Computed values

We ran WC on the cesium thallium chloride Cs2TlCl5 [I4mm] (uniaxial strain ∥ [110]: +0.75%) and found that its harmonic mean of the directional hole effective masses is 2.490 m0. We ran PBEsol on Y2Co4Si3P [P4mm] (+2% [110] uniaxial strain, lateral dimensions fixed) and found that its net magnetic moment μ is 0.08 μ_B/atom. When V3Cr5 intermetallic [P4/mmm] (biaxially strained by +2% in the (110) plane) is calculated with r²SCAN, the lattice strain perpendicular to the (110) planes is -2.059 %. When a sheet of plumbous iodide is calculated with r²SCAN, the ionisation energy is 6.70 eV.